Compound  Theory  Remark  log10 of the upper-bound first-order rate constant (s⁻¹) in the high-pressure limit at 200 °C  log10 of the upper-bound first-order rate constant (s⁻¹) in the high-pressure limit at 300 °C  log10 of the upper-bound first-order rate constant (s⁻¹) in the high-pressure limit at 400 °C
gas-phase reaction WCl4(OiPr)2 → WCl3(OiPr)2 + Cl  a collision-limit estimate on r2SCAN-D4//PBE0-D3(BJ)  not checked against measurements; the functionals disagree widely  -13.6  -8.1  -4.2